compound, symmetry, system, functional, remark, result, experiment
Li4Ni3Ti5O16, Cm, -, "r2SCAN+U, with HSE06's ε∞", -, highest zone-centre vibrational frequency including the LO shift 807 cm^-1, -
Y2GeO5 (yttrium oxyorthogermanate), C2/c, -, HSE06 hybrid DFT, -, "HSE06 lattice thermal conductivity in the a direction at room temperature from the phonon BTE 3.45 W m-1 K-1; b-axis lattice thermal conductivity at room temperature (HSE06, phonon BTE) 3.28 W m-1 K-1; HSE06 κph(300 K) along the crystallographic c axis from the Peierls–Boltzmann equation 2.83 W m-1 K-1; mean free path above which phonons carry half of the heat at room temperature (Boltzmann transport, HSE06) 25.9 nm; orientation-averaged phonon thermal conductivity at room temperature excluding phonon-isotope scattering (BTE with the HSE06 hybrid functional) 3.15 W m-1 K-1; τ_4ph⁻¹/τ_tot⁻¹ for heat-carrying phonons at room temperature (HSE06, Boltzmann equation) 12.0 %", -
ScTaGe, I4/mmm, -, r2SCAN meta-GGA, -, computed bandgap energy 0.00 eV, -
Sr2NCl (strontium nitride chloride), R-3m, -, HSE06+D3, -, computed minimum vertical gap between the valence and conduction bands 2.85 eV; ρ_calc 4.25 g/cc; energy above the lowest-energy combination of other phases -113 meV atom⁻¹, -
Sr4Ti5Si4O22, C2/m, (31-1) surface, r2SCAN meta-GGA, -, surface energy γ 1.20 J/m2, -
BaTh2S5, P21/c, (10-1) surface, r2SCAN+rVV10, -, surface energy γ 0.87 J/m2, -
Er2CTe, R-3m, -, r2SCAN+rVV10, -, ρ_calc 9.27 g/cc; energy above the lowest-energy combination of other phases 8 meV atom⁻¹; density of states at the Fermi energy 0.10 per eV per atom, -
ZrFe3Ge2, P63/mmc, -, r2SCAN meta-GGA, -, largest atomic magnetic moment 2.82 μB; net magnetization 0.00 T; magnitude of the spin polarization at the Fermi level 0.00 %; energy advantage of parallel spin alignment over the best alternative arrangement -52 meV per magnetic atom, -
NaIn2Ga, Pnma, (102) surface, r2SCAN+rVV10, -, surface energy γ 0.57 J/m2, -
Ba(N3)Cl, P21/m, -, r2SCAN meta-GGA, -, cell volume per atom 19.4 Å³ per atom, -
langasite-type Ba3Zn3(TeO6)(PO4)2, -, -, Boltzmann equation in r2SCAN, -, "off-diagonal fraction κOD/κL at room temperature (BTE, r2SCAN) 22.36 %; max-to-min anisotropy ratio of the phonon thermal conductivity at room temperature from r²SCAN BTE calculations 1.71; lattice thermal conductivity along the least conductive direction at room temperature (r2SCAN) 1.25 W m-1 K-1; ⟨Γ/ω⟩ (phonon BTE, r2SCAN, 300 K) 4.52 %; r2SCAN BTE lattice thermal conductivity at room temperature, averaged over x, y and z 1.54 W m-1 K-1", -
Pt3Te2, R32, -, G0W0@r2SCAN, -, inelastic lifetime τ of 2 eV electrons in the G0W0 approximation 10.1 fs; electron inelastic mean free path λ at 2 eV in the G0W0 approximation 4.8 nm; electron inelastic mean free path λ at 5 eV in the G0W0 approximation 1.41 nm; quasihole lifetime at 2 eV from one-shot GW 11.0 fs; hot-hole inelastic mean free path λh at 2 eV from one-shot GW 2.4 nm, -
B1 calcium oxide, -, -, r2SCAN meta-GGA, -, static εr 14.0, static permittivity 11.6
CuPdF4, C2/m, -, "r2SCAN with the gap of HSE06, with independent particles", -, imaginary part of the film's refractive index at 193 nm 0.66; film RI at 193 nm 1.31, -
chalcopyrite copper gallium telluride, -, "bands: hse06, direction: fastest, kelvin: 300, field: 20, length: 50, height: 0.45", "ensemble Monte Carlo (on r2SCAN's valleys corrected by HSE06, with an input set by hand)", with an input chosen by hand, peak electron drift velocity 1.34 10⁷ cm/s; E-field to attain 90% of max. electron velocity 3.7 kV/cm; field E_peak of maximum electron drift velocity 5.1 kV/cm; drop in electron drift velocity from its peak to its value at twice the peak field 29 %; drift velocity of electrons in an electric field of 20 kV/cm 0.652 10⁷ cm/s; average electron energy at 20 kV/cm 0.453 eV, -
Sc4GeSe3, C2/m, -, r2SCAN meta-GGA, -, CIELAB a* − b* -8.3, -
Ca3Ni4Si4, Immm, "(100) surface, spin-restricted", DFT (PBEsol), -, E_vac − EF 3.80 eV, -
Ge2SeS, P-1, -, r2SCAN+rVV10, -, formation energy per atom -0.24 eV per atom, -
L12 TiPt3, -, -, "the bands' velocities (r2SCAN, with PBEsol's spin-orbit correction)", -, r2SCAN plasma energy including any spin-orbit correction 2.16 eV, -
CdBeSe2, I-42d, temperature: 300, Boltzmann equation in r2SCAN+rVV10, -, "r2SCAN BTE lattice thermal conductivity at room temperature, averaged over x, y and z 7.29 W m-1 K-1; r2SCAN BTE phonon thermal conductivity κph in the direction of poorest heat conduction at room temperature 6.31 W m-1 K-1; max-to-min anisotropy ratio of the phonon thermal conductivity at room temperature from r²SCAN BTE calculations 1.23; ⟨Γ/ω⟩ (phonon BTE, r2SCAN, 300 K) 0.88 %; off-diagonal fraction κOD/κL at room temperature (BTE, r2SCAN) 1.56 %", -
D019 Ti3In, -, -, r2SCAN meta-GGA, -, width of the photon-energy range with indefinite permittivity 0.00 eV; C* 1; L* 77; a* value 1; yellowness (b*) 0.0; minimum plasma energy over polarizations 1.87 eV, -
β′-AgZn, -, -, r2SCAN with the coupling to phonons, -, "Sommerfeld coefficient γ (r2SCAN, SOC-corrected where applicable) 1.54 mJ/(mol K²)", -
eta-AuSn4, Ccce, -, r2SCAN meta-GGA, -, formation energy per atom 0.03 eV per atom, "AuSn4 (η, Aea2): formation enthalpy -38.7 kJ/mol (273 K)"
AlGeTe, R-3m, -, "r2SCAN with the gap of HSE06, with independent particles", -, imaginary part of the film's refractive index at 365 nm 1.03; film RI at 365 nm 3.88, -